First-principles data

r2SCAN gives ZrSi₂C₃ [Imm2, no. 44] (+1.5% [010] uniaxial strain) a volume per atom of 12.2 Å³ per atom.

rVV10 predicts that Hg2Te2Se3S [Cm] (+0.75% biaxial strain in the (001) plane) has a volume per atom of 28.4 Å³ per atom.